First-principles data

## Li2NiF4 [#1]
DFT (r2SCAN) results
magnetization M: 0.17 μB per atom

## Mg3WN4 [#63]
DFT (r2SCAN) results
formation energy from the elements: -1.04 eV per atom

## CoB2O4 [Imm2]
DFT (r2SCAN) results
formation energy from the elements: -2.15 eV per atom

## CuFeVS4 [#112]
DFT (r2SCAN) results
formation energy from the elements: -0.70 eV per atom

## MgFeInS4 [#74]
DFT (r2SCAN) results
largest local moment: 3.61 μB
μ_0M: 0.00 T
magnetic energy difference ΔE = E_other − E_FM (lowest-energy other order): -91 meV per magnetic atom

## Ba3SeF4 [R-3m]
r2SCANh results
calculated minimum vertical gap between the valence and conduction bands: 4.13 eV
calculated density: 4.95 g/cm^3
E_hull (compound itself excluded from the hull): 24 meV/atom

## BaH2 [#129]
r2SCAN+rVV10 results
calculated density: 4.19 g/cm^3
E_hull (compound itself excluded from the hull): 24 meV/atom
E_coh per atom: 2.94 eV per atom
expt.: BaH2 (Pnma): density 4.21 g/cm³ (298 K)

## Tl2AgTaS4 [#15]
PBEsol, on the structure from r2SCAN+rVV10, of the electrons alone results
refractive index n (PBEsol): 2.591
Δn (PBEsol): 0.052

## LaMoN3 [#36]
r2SCAN+D4 results
mean atomic volume: 13.5 Å^3/atom

## NaCN [#44]
r2SCAN+rVV10 results
formation energy from the elements: -0.30 eV per atom
expt.: NaCN (Fm-3m): formation enthalpy -89.79 kJ/mol (298 K)

## Rb2CoI4 [#121]
r2SCAN+U+rVV10 results
largest local moment: 2.61 μB
μ_0M: 0.12 T
magnetic energy difference ΔE = E_other − E_FM (lowest-energy other order): 1 meV per magnetic atom

## HgPdSe2 [#12]
hybrid DFT (HSE06) results
calculated energy gap: 1.12 eV

## Cs2KP7 [#8]
r2SCAN+rVV10 results
calculated energy gap: 2.16 eV

## Ni2Ge [#194]
DFT (r2SCAN) results
magnetization M: 0.00 μB per atom

## CaNi2P2 [#139]
DFT (PBE) results
mean atomic volume: 14.4 Å^3/atom

## La4Cu2O4Se3 [R-3m]
r2SCAN+rVV10 results
calculated density: 6.51 g/cm^3
E_hull (compound itself excluded from the hull): 42 meV/atom
E_coh per atom: 6.10 eV per atom

## NaCo2(PO4)2 [#1]
DFT (r2SCAN) results
magnetization M: 0.00 μB per atom

## UTiB4 [#191]
DFT (r2SCAN) results
mean atomic volume: 9.8 Å^3/atom

## Tm6AuSiN2 [#155]
DFT (r2SCAN) results
remark: 4f moments left out
magnetization M: 0.00 μB per atom

## Ba2PI [R-3m]
a fit to the RPA's screening (on r2SCAN's bands) results
screening wavenumber: 1.15 Å⁻¹

## Li2CuW2O8 [#2]
DFT (PBE) results
formation energy from the elements: -1.95 eV per atom

## Li2B2O3F2 [Ccc2]
DFT (r2SCAN) results
formation energy from the elements: -2.75 eV per atom

## K3SbS3 [R3m]
DFT (r2SCAN) results
formation energy from the elements: -1.11 eV per atom

## CsZr2N3 [#139]
DFT (r2SCAN) results
calculated density: 5.98 g/cm^3
E_hull (compound itself excluded from the hull): 22 meV/atom